First-principles data

formula  space group  system  method  remark  result
Si4CSn3  #6  at 2 GPa  GGA-PBEsol  doubtful: the k-mesh, or the interpolation on it, may be too coarse  density of states within about 0.2 eV of the Fermi level 0.196 states/eV per atom
ordered Ta0.5Nb0.5Ru  #123  -  revPBE  -  density of states within about 0.2 eV of the Fermi level 0.893 states/eV per atom; mean Fermi velocity 3.904 10⁵ m/s
Ga2BAsSb2  #119  -  GGA-PBE  doubtful: the k-mesh, or the interpolation on it, may be too coarse  density of states within about 0.2 eV of the Fermi level 0.336 states/eV per atom
Mo2GaC MAX phase  P63/mmc  -  LDA  -  density of states within about 0.2 eV of the Fermi level 0.562 states/eV per atom